{"compound": "monocation [Hg(OH)(H2O)3]⁺ in water solution", "system": "seesaw, singlet", "method": "B3LYP-D4/C-PCM with 12 explicit outer waters", "mean Hg–O(hydroxido) bond length [Å]": 2.035, "average Hg–Ow bond distance [Å]": 2.471, "mean H-bond count with outer waters (solute as donor)": 7, "average hydrogen-bond number ⟨NHB⟩ (donor: outer waters, acceptor: solute)": 3.5}